A neutral vacant Y site in Y2Sc4AlN7 in R-3m (cell size N_atoms = 42) was studied in EV93 (remark: doubtful), where its net spin moment of the cell equals 0.038 μB and its largest spin moment on one atom equals 0.008 μB.
Within r2SCAN+D3(BJ), P substituting for O (5-fold site) in LaVO3 in Pnma (1 in 24) (remark: not the ground state; doubtful: it includes the strain energy of another functional's geometry) is found to have a substitution energy of 6.51 eV.
The (100) surface of La3Si2C2 in I4/mmm (3.8 Å thick film) was studied in r2SCAN+SOC, where its work function equals 2.31 eV.
BaSr4Ca in P4/mmm was studied in HSEsol, where its density of states within about 0.2 eV of the Fermi level equals 1.032 states/eV per atom.